Computed values

a-In–Ga–Zn–O with cation ratio In:Ga:Zn = 3:2:1, O atom (bonded to 3 In and 1 Ga at 2.11 to 2.23 Å), undefected host, quenched structure no. 7 / LAK on r2SCAN geometries (remark: such values missed their lab check; a learned potential made the glass) / NQCC C_Q for ¹⁷O -2.85 MHz
BN (F-43m), C on B's site next to C on B's site, charge -1, spin 1/2, about C1 symmetry, nucleus: C with 2 N at 1.43 to 1.44 Å and 1 C at 1.45 Å, part of the defect and with the most spin / PBEsol on HSE06 geometries (remark: this charge is never the stable one) / A_iso(¹³C) 503 MHz / dipolar part of the ¹³C hyperfine interaction, (A∥ − A_iso)/2 46.7 MHz / ∫(ρ↑ − ρ↓) dV over the atom's Voronoi cell 0.442 electrons
the aqueous cleavage of the Si-O bond of Si(OH)2F-OSi(OH)3 (a cluster model of SiO2) by water, 4 further explicit waters, in pure water, associative path / r2SCAN-D4/SMD//B3LYP-D4 (remark: this method missed its lab check) / Int3 adduct free energy vs. free reactants (25 °C) 37.5 kJ/mol / free energy of the Si–O bond-breaking transition state TS4 relative to the isolated reactants at 25 °C 44.3 kJ/mol / product-complex free energy at 25 °C, referenced to the free reactants 11.2 kJ/mol
bare InP(110), etch step HF(g) → F (on 1 In) + H (on 1 P) (HF splitting its H-F bond, starting over In and P), 1.47 nm² cell / transition-state theory on rev-vdW-DF2//r2SCAN+rVV10 (remark: not checked against measurements) / log base 10 of the per-second reaction rate constant of the adsorbed species at 25 °C 10.5 / log base 10 of the per-second reaction rate constant of the adsorbed species at 250 °C 11.3 / log base 10 of the per-second reaction rate constant of the adsorbed species at 600 °C 11.7
amorphous SiBCN containing 8 atomic percent hydrogen (modeled as Si28B24N54C8H10), reaction B-N + HBr → B-Br + H-N of one molecule with one B-N bond, for one 1.44 Å bond taken as typical, between an attacked B with 2 N and 1 C nearest neighbours and a leaving N with 2 B and 1 Si at 98° and 129° to the bond / r2SCAN+rVV10 (remark: this method missed its lab check on reaction energies; the glass is a bond-switching model; this glass's gap and easiest reactions may be those of defects; the attacked bond doesn't fully break) / reaction free energy ΔG (T = 25 °C, p = 1 bar for each gas) 1.18 eV / reaction free energy ΔG (T = 400 °C, p = 1 bar for each gas) 1.83 eV / reaction free energy ΔG (T = 900 °C, p = 1 bar for each gas) 2.67 eV
Mg-substituted InAlP2 (P-4m2, 6.25% of In atoms replaced, dopant density 6.8×10²⁰ cm⁻³), ordered alloy phase, periodic dopants in the neutral charge state, undoped r2SCAN lattice vectors, spin-orbit effects omitted / r²SCAN (remark: not checked against measurements) / height of the conduction valley at 0.21 of the Γ-to-Z distance above the conduction band minimum in the pristine host 0.133 eV / change in the conduction valley energy at 0.21 of the Γ→Z path relative to the band edge due to doping -0.003 eV / energy of the conduction valley at R relative to the band edge in the undoped host 0.264 eV / doping-induced change in the energy of the R-point electron valley above the conduction band edge 0.027 eV
alpha-Al2O3 (R-3c), C on Al's site next to F on O's site, charge +1, spin 1/2, about C1 symmetry, nucleus: O with 1 C at 1.40 Å and 3 Al at 1.98 to 2.19 Å, 1.4 Å from the atom with the most spin / HSE06 / ¹⁷O isotropic hyperfine coupling constant -16.5 MHz / anisotropic part b of the ¹⁷O hyperfine interaction (A∥ = a_iso + 2b) -13.2 MHz / ¹⁷O quadrupolar coupling constant CQ -8.98 MHz / ηQ 0.29 / ∫(ρ↑ − ρ↓) dV over the atom's Voronoi cell 0.065 electrons / PAW-sphere s spin population of the atom 0.002 electrons
a-In–Ga–Zn–O with cation ratio In:Ga:Zn = 10:1:1, O atom (bonded to 3 In; 3.99 Å from the defect) at an O vacancy (charge +2; the missing O was bonded to 2 In and 1 Zn; nearest metals Zn at 2.2 Å, In at 2.3 Å, In at 2.9 Å, Ga at 3.0 Å and In at 3.6 Å) / r²SCAN (remark: such values missed their lab check; a learned potential made the glass) / NQCC C_Q for ¹⁷O 4.14 MHz / asymmetry parameter η of the electric field gradient tensor 0.81
MoCl4→SiH4→H2 thermal ALD of MoSi2 on Mo/Si-terminated tetragonal MoSi2 (110), doses: 10 Pa for 2 s then 100 Pa for 10 s then 100 Pa for 10 s, with 5 s purges / a mean-field microkinetic model on r2SCAN+rVV10//rev-vdW-DF2 (worse than guessing on published processes) (remark: this model missed its lab check; self-limited growth; the amount may depend on the film's assumed reach; the outcome rests on a by-product's vapour pressure, which is very unsure) / net growth per cycle (GPC) of Mo at 400 °C 18 atoms/nm² / net growth per cycle (GPC) of Si at 400 °C 36 atoms/nm²
diamond cubic Si (Fd-3m), Ge on Si's site next to Te on Si's site, charge +1, spin 1/2, about C3v symmetry, nucleus: Si with 4 Si at 2.36 Å, 4.47 Å from the atom with the most spin, mean of 3 alike / HSE06 (remark: probably depends on the cell's size; sensitive to the k-mesh) / ∫(ρ↑ − ρ↓) dV over the atom's Voronoi cell 0.002 electrons / PAW-sphere s spin population of the atom 0.002 electrons
CF2C(O)CHC(CF3)O adsorbate on Al/Cu-terminated θ-phase CuAl2(101) / rev-vdW-DF2 (remark: this method missed its lab check) / formation energy referenced to gas-phase H2O, CH4, HF and H2 7.86 eV
gas-phase oxidative addition of HF to Rh(CH2CHCH2)(CO)2 to form RhH(CH2CHCH2)F(CO)2 / transition-state theory with Eckart tunneling on PW6B95-D3(BJ)//ωB97X-D3(BJ) (remark: the same calculation in ωB97M-V missed its lab check on rates; may be far slower at low pressure) / log10 rate constant (cm3 molecule-1 s-1, 100 °C, high-P limit) -35.3 / log10 rate constant (cm3 molecule-1 s-1, 200 °C, high-P limit) -30.6 / log10 rate constant (cm3 molecule-1 s-1, 300 °C, high-P limit) -27.5 / log10 rate constant (cm3 molecule-1 s-1, 400 °C, high-P limit) -25.3